V₂PdTe₆, iridium at the vanadium position (Ir_V) in a sheet, 1 out of 6 by DFT-r2SCAN -> average DOS within approximately ±0.4 eV of the Fermi level 0.390 states/eV per atom, DOS spin polarization near EF 31.08 %, cell spin magnetic moment 6.889 Bohr magnetons, maximum local spin moment 1.924 Bohr magnetons